Computed values

C8H4N8Tl2 [C2/c] by HSE -> calculated minimum vertical gap between the valence and conduction bands 3.92 eV, calculated Eg^SOC 3.69 eV, calculated direct band gap with SOC 3.90 eV
Tl3PbIn3Br8 (thallium lead indium bromide) [R-3m] by r²SCAN+rVV10 -> me* 0.31 m_0
Ca2ZnIn3 intermetallic [Pmm2] by r²SCAN -> Ca 3d partial density of states at the Fermi level per eV per Ca atom 0.42, Zn 3d partial density of states at the Fermi level per eV per Zn atom 0.007, In 5s partial density of states at the Fermi level per eV per In atom 0.035, In 5p partial density of states at the Fermi level per eV per In atom 0.34
Sr2CaZn2 intermetallic [P4/mbm] by r²SCAN -> average net Bader charge per Sr atom 1.22 e, average net Bader charge per Ca atom 0.63 e, average net Bader charge per Zn atom -1.53 e
FeWO4Cl [P4/nmm] by HSE -> calculated E_gap 3.61 eV
Rb2BaSnSb2 (rubidium barium tin antimonide) [Pmc21] by r²SCAN+rVV10 -> minimum tin–antimony bond distance d_min 2.88 angstrom, minimum barium–antimony bond distance d_min 3.41 angstrom, minimum rubidium–antimony bond distance d_min 3.63 angstrom
C7H3N2NaO6 [P3121] by r²SCAN+rVV10 -> electron DOS effective mass 8.4 m_0, effective density of states at the conduction band edge at 300 K 6.1e+20 cm^-3, spacing of the two lowest CBs 0.00 eV, mh* (DOS) 24 m_0, 300 K effective density of valence-band states NV 2.9e+21 cm^-3, energy separation ΔE to the next valence band 0.00 eV
Bi6US12 [R-3] by r²SCAN+rVV10 -> calculated direct band gap with SOC 0.92 eV